Calculations on a lone Ir adatom on stepped Cu(111) at the B step (triangular microfacet) with transition-state theory on RPBE with r2SCAN+rVV10's prefactor (remark: the same calculation in r2SCAN+rVV10 missed its lab check on barriers; the adatom is metastable, as it's lower once it enters or rearranges the surface) yield a rate constant k(25 °C) per path for terrace hops of 3e+10 s⁻¹ and a rate constant k(100 °C) per path for terrace hops of 7e+10 s⁻¹. With transition-state theory on RPBE with PBEsol's prefactor, we obtain for a single Ru adatom at a B step (with a triangular microfacet), with W in every third site of its edge, of Ru(0001) (remark: the same calculation in r2SCAN+rVV10 missed its lab check on barriers; the added element's arrangement is assumed) a rate constant k(25 °C) per path for terrace hops of 15 s⁻¹, a rate constant k(100 °C) per path for terrace hops of 3000 s⁻¹, a rate constant k(250 °C) per path for terrace hops of 1.2e+06 s⁻¹ and a rate constant k(400 °C) per path for terrace hops of 3.4e+07 s⁻¹.